transition-state theory on r2SCAN+rVV10 predicts that Mo(C6H6)2 adsorbed on a full inhibitor layer of acetic acid (bound by AcOH + OH* → C2H3O2* + H2O; 3.4 per nm²), less one molecule per cell, on amorphous SiO2 with 4.1 OH per nm² (1.45 nm² cell, gas at 10 Pa) (remark: not checked against measurements; a structure isn't fully relaxed; one patch of a glass that a learned potential made; the slab has a lower form; with estimated vibrations) has a base-10 logarithm of the equilibrium fractional coverage of the intact adsorbate at 250 °C, without reactions of -7.8.